a-InGaZnO4, O atom (bonded to 1 In and 2 Ga; 3.19 Å from the defect) at an O vacancy holding one H (charge +1; as H on metal; the missing O was bonded to 3 In and 1 Zn; nearest metals Zn at 1.9 Å, In at 2.0 Å, In at 2.4 Å, In at 2.4 Å and Ga at 3.5 Å) by r2SCAN meta-GGA (remark: not checked against measurements; a learned potential made the glass; without the cell's charged background, about 0.2 eV higher per unit of positive charge; with the core hole its sign may differ) → initial-state O 1s core-level binding energy shift relative to the O average in the defect-free film 0.20 eV, change in the atom's initial-state O 1s binding energy on introducing the defect 0.02 eV
gaseous Zn(OH)(iPr-amd), name: (N,N'-diisopropylacetamidinato)(hydroxo)zinc by B2GP-PLYP-D3(BJ)//ωB97X-D3(BJ) (remark: not checked against measurements; the ion is at best metastable) → VDE of the anion 0.83 eV
gas-phase dissociative ionization e⁻ + MoCl3(PMe3)2 → MoCl3(PMe3)⁺ + PMe3 + 2 e⁻ by PBE0-D3(BJ)//ωB97X-D3(BJ) (remark: not checked against measurements) → thermodynamic threshold energy at 0 K 8.09 eV
electron-induced loss of a singly charged chlorine cation from gas-phase (SiCl3)2O leaving neutral SiCl3OSiCl2 and 2 free electrons, parent molecule: hexachlorodisiloxane by ωB97M-V//ωB97X-D3(BJ) (remark: not checked against measurements) → thermodynamic threshold energy at 0 K 17.87 eV
bare Mo(110) versus methylated amorphous SiO2 (a model of SiOCH), with 2.8 Si-CH3 and 1.4 OH per nm², initial uptake of MoCl5 after the inhibitor (dimethylamino)trimethylsilane (100 Pa; a layer with a one-molecule gap in each cell wherever it stays, which leaves SiOCH with none), precursor at 10 Pa by transition-state theory on optB88-vdW//r2SCAN+rVV10 (no better than guessing on published processes) (remark: r2SCAN+rVV10 missed its lab check on sticking probabilities; first steps on ideal surfaces, not a film's selectivity; one patch of a glass that a learned potential made; the slab may have a lower form; this approach missed its lab check on selectivity; uptake on Mo(110) may be too high) → lg of the substrate-to-substrate uptake rate ratio, Mo(110) divided by SiOCH, T = 250 °C 2.3, lg of the substrate-to-substrate uptake rate ratio, Mo(110) divided by SiOCH, T = 400 °C 2.9, lg of the substrate-to-substrate uptake rate ratio, Mo(110) divided by SiOCH, T = 550 °C 3.2
isolated Rh adatom on Rh(111) with 0.25 ML I by GGA-PBEsol (remark: the added element's arrangement is assumed) → d_TS(ad–Rh), shortest, lowest-barrier hop 2.42 Å, height h at the TS of the most favorable hop, above the top atom of the clean surface 0.01 Å, atoms-in-molecules (AIM) charge at the saddle point of the minimum-barrier hop -0.04 e, magnitude of the adatom's Hirshfeld spin moment at the transition state of the lowest-barrier hop 0.00 μ_B
Si-terminated fluorite NiSi2(111) / one sheet of graphene / Si-terminated fluorite NiSi2(111) junction, listed from the bottom up, matched at 3:7:3 surface cells, strained by up to 0.7%, each crystal's close-packed rows turned from the last one's by 11° then 11°, the two leads aligned, taking the sheet's zigzag rows by r2SCAN+rVV10 (remark: the same calculation in r2SCAN missed its lab check; an idealized interface) → work of adhesion (between the graphene and the upper NiSi2) 0.38 J/m²
(111) face of TiN with a complete fluorine adlayer in the bulk-continuation nitrogen sites, HfCl4 adsorbed, 0.93 nm² of surface per supercell by r2SCAN+rVV10 (remark: not checked against measurements) → energy change on adsorption of the intact molecule (negative if bound) -0.44 eV
β-Si3N4(0001) with 6.0 OH and 6.0 NH per nm² by HSE06 ΔSCF on r2SCAN+rVV10 geometries (remark: its lab check passed, but had no case like this; the surface is metastable, as it has a lower form) → Si 2p3/2 core-electron binding energy (CEBE) in the slab interior at ~4 Å depth, referred to vacuum and anchored to one measured line 107.14 eV, N 1s core-electron binding energy (CEBE) in the slab interior at ~4 Å depth, referred to vacuum and anchored to one measured line 402.90 eV
zincblende GaAs, Mg interstitial, q = +2, without phonon-carrier scattering by HSE06 (partly with r2SCAN force constants) + T-matrix and Boltzmann transport (remark: the same calculation in r2SCAN missed its lab check on dopants that give free carriers; the defect's scattering is probably a little low) → phonon thermal conductivity at room temperature and a defect density of 1 × 10¹⁷ cm⁻³ 46.2 W/(m K), lattice component of the thermal conductivity at room temperature with 1 × 10¹⁸ defects per cm³ 45.9 W/(m K), phonon contribution to the thermal conductivity at room temperature with 1 × 10¹⁹ defects per cm³ 43.6 W/(m K), κ_latt(300 K) at a defect concentration of 1×10²⁰ cm⁻³ 32.2 W/(m K), κ_L at room temperature with 1 × 10²¹ defects/cm³ 16.6 W/(m K)
MgF2(s) (P42/mnm), etch reaction MgF2(s) + TMEDA(g) → MgF2(TMEDA)(g) (TMEDA = tetramethylethylenediamine) by r2SCAN+rVV10 → overall ΔE per removed atom 2.07 eV
aqueous complexation reaction [Fe(H2O)6]³⁺ + Br⁻ = [FeBr(H2O)5]²⁺ + H2O by PBE0-D3(BJ)/SMD//B3LYP-D4 with no outer waters (remark: the same calculation in ωB97M-V/SMD missed its lab check; the method's mean absolute error on like measurements is 8.8 log units) → log stability constant (log₁₀ K) at 25 °C 12.7
anatase (TiO2), N replacing O complexed with Mg replacing Ti, most stable geometry for each charge state by r2SCAN meta-GGA (remark: the supercell may bias an open shell's anisotropy; not checked against measurements) → lowest eigenvalue of the elastic dipole tensor in charge state 0 (positive for lattice expansion) 11.2 eV, median of the three elastic dipole tensor eigenvalues for the defect with charge 0 (positive when the crystal tends to expand) 12.6 eV, P_1 in the 0 charge state (elastic dipole principal values ordered P_1 ≥ P_2 ≥ P_3, positive for dilatation of the crystal) 21.1 eV
cubic BN (F-43m, no. 216), N-site vacancy, charge 0, spin 1/2, about D2d symmetry, nucleus: B with 4 N at 1.56 Å, 2.52 Å from the atom with the most spin, mean of 8 alike by r2SCAN on HSE06 geometries → ¹¹B quadrupolar coupling constant C_Q 0.06 MHz, spin density integrated over the atom's Voronoi cell 0.008 electrons
HN(CH3)2 bound to the Si-terminated (210) face of TiSi (unit cell with b < c < a) by rev-vdW-DF2 (remark: this method missed its lab check) → adsorption energy, with more negative values meaning stronger binding -1.41 eV, E_f [CH4(g)/NH3(g)/H2(g) reference] 0.48 eV
a free-standing (-111) film of 6 cation layers cut from monoclinic (P21/c) ZrO2, bare, doped with 1 Ti for Zr per 44 Å² cell, dopants in the outermost cation layer by r2SCAN+rVV10 (remark: this method missed its lab check) → dopant segregation energy from the center of the film (negative when segregation is favored) -0.168 eV per Ti
substitutional aluminum at the Hf site in the 180° polarization domain wall lying on (010) in Pca2_1 Hf0.5Zr0.5O2, with the tetragonal pattern kept and the polar layers in register, cations ordered in planes that alternate along c, at +1% biaxial strain across the polar axis, charge -1, defect at (0, 0, 0) of the non-polar parent's cell, one defect per 53 Å² of wall, wall moving with oxygen staying in its cation tetrahedron by r2SCAN+rVV10 (remark: not checked against measurements) → intrinsic domain-wall motion barrier (no defect) for the same wall area 0.187 eV
the gas-phase reaction TiEt(NMe2)3 → Ti(NMe2)3 + Et by a collision-limit estimate on r2SCAN-D4//PBE0-D3(BJ) (remark: not checked against measurements) → log10 of the upper-bound first-order rate constant (s⁻¹) in the high-pressure limit at 200 °C -7.1, log10 of the upper-bound first-order rate constant (s⁻¹) in the high-pressure limit at 300 °C -2.5, log10 of the upper-bound first-order rate constant (s⁻¹) in the high-pressure limit at 400 °C 0.8
Si0.5Ge0.5(100)-2×1 with one H saturating the dangling bond of each dimer atom, etch step (*Ge)2(*GeH)SiH + HF(g) → (*Ge)(*GeH)SiHF + *GeH (HF breaking the Si-Ge back bond), site: Si, initial bonds: H 1.49 Å, Ge 2.38 Å, Ge 2.39 Å, Ge 2.45 Å, bond broken: 2.39 Å, cell area: 1.22 nm² by r2SCAN+rVV10 (remark: one random arrangement of the alloy) → length of the new silicon–fluorine bond in the reaction product 1.61 Å, length of the new germanium–hydrogen bond in the reaction product 1.54 Å
BOCH(CH2N(CH3)2)(CH3)/Ni(111) by rev-vdW-DF2 → adsorbate net charge from Bader charge analysis 0.15 e, adsorbate-induced work function change, one adsorbate per 0.85 nm² -1.44 eV, harmonic ν_max of the adsorbate 3028 1/cm
neutral Ti atom interacting with a neutral Rh atom in vacuum, in the lowest electronic state located by scalar-relativistic r2SCAN → highest occupied orbital eigenvalue ε_H at 1.2 Å -3.18 eV, highest occupied orbital eigenvalue ε_H at 1.3 Å -3.10 eV, highest occupied orbital eigenvalue ε_H at 1.4 Å -3.02 eV, highest occupied orbital eigenvalue ε_H at 1.5 Å -2.94 eV, highest occupied orbital eigenvalue ε_H at 1.6 Å -2.62 eV, highest occupied orbital eigenvalue ε_H at 1.8 Å -3.13 eV
gaseous GaH2, name: gallium dihydride by binary-encounter-Bethe (BEB) theory on Hartree-Fock orbitals with an ωB97M-V threshold (remark: not checked against measurements) → Maxwellian-averaged ionization rate coefficient at an electron temperature of 2 eV 3.8e-16 m³/s, Maxwellian-averaged ionization rate coefficient at an electron temperature of 3 eV 2.1e-15 m³/s, Maxwellian-averaged ionization rate coefficient at an electron temperature of 5 eV 1e-14 m³/s, Maxwellian-averaged ionization rate coefficient at an electron temperature of 10 eV 4e-14 m³/s
Sn–O bond cleavage in Sn(OH)3-OSn(OH)3 (a cluster model of SnO2) by H3PO4 in aqueous solution, 3 additional explicit waters, etchant concentration 1 mol L⁻¹, via initial coordination of the entering ligand to the metal, not the lowest route located by ωB97M-V/C-PCM//B3LYP-D4 (remark: this method missed its lab check; the metal has fewer neighbors than in many solids, so may react far more easily than its film; the metal may hold too few waters; ωB97M-V's barriers on metals are below measured ones; forms with a further bridge, which can be much lower, were left out) → ΔG‡(25 °C, largest rise from reactants or any earlier minimum) 62.5 kJ/mol
cubic CoSi2 (Fm-3m, no. 225), fluorite structure, [100] tension at a constant hydrostatic pressure of 8 GPa, other stress components relaxed, stress and strain relative to the hydrostatic state by r2SCAN meta-GGA (remark: run without spin, though a magnetic state lies lower at the highest stress) → strain enthalpy at 1% tensile strain 0.6 meV/atom, strain enthalpy at 2.5% tensile strain 3.5 meV/atom, strain enthalpy at 5% tensile strain 13.0 meV/atom, strain enthalpy at 7.5% tensile strain 27.9 meV/atom, strain enthalpy at 10% tensile strain 47.5 meV/atom, strain enthalpy at 12.5% tensile strain 71.1 meV/atom